Calculated properties

HSE06 gives triclinic CuSO$_4$·5H$_2$O in P-1 a magnitude of the largest Cu magnetic moment within atomic spheres of 0.81 μB.

HSE06 gives Cr2W3O12 in R-3 a magnitude of the largest Cr magnetic moment within atomic spheres of 2.42 μB.

HSE06 predicts that trigonal Cs$_3$Na$_2$HgF$_9$ in P-3m1 has a magnitude of the largest Hg magnetic moment within atomic spheres of 0.55 μB and a magnitude of the largest F magnetic moment within atomic spheres of 0.24 μB.

HSE06 gives Cs2WI6 in Fm-3m a magnitude of the largest W magnetic moment within atomic spheres of 1.49 μB.

HSE06 predicts that CoV3(PO4)6 in P1 has a magnitude of the largest Co magnetic moment within atomic spheres of 3.18 μB and a magnitude of the largest O magnetic moment within atomic spheres of 0.10 μB.

HSE06 predicts that trigonal Mo$_3$SeBr$_7$ in P3m1 has a magnitude of the largest Mo magnetic moment within atomic spheres of 2.27 μB.

HSE06 gives FeBr2F2 in Cmmm a magnitude of the largest Fe magnetic moment within atomic spheres of 3.98 μB and a magnitude of the largest F magnetic moment within atomic spheres of 0.18 μB.

HSE06 gives FrNp2O7 in P2/m a magnitude of the largest Np magnetic moment within atomic spheres of 0.45 μB.

HSE06 gives monoclinic Li$_4$MnGeO$_6$ in C2 a magnitude of the largest Mn magnetic moment within atomic spheres of 2.64 μB.

HSE06 gives cubic BiMn$_3$O$_8$ in P4$_3$32 a magnitude of the largest Mn magnetic moment within atomic spheres of 2.61 μB and a magnitude of the largest O magnetic moment within atomic spheres of 0.13 μB.

HSE06 gives LiSrFeF6 in P21/c a magnitude of the largest Fe magnetic moment within atomic spheres of 4.09 μB and a magnitude of the largest F magnetic moment within atomic spheres of 0.10 μB.

HSE06 gives Fe2Si2O7 in P21/c a magnitude of the largest Fe magnetic moment within atomic spheres of 3.85 μB and a magnitude of the largest O magnetic moment within atomic spheres of 0.17 μB.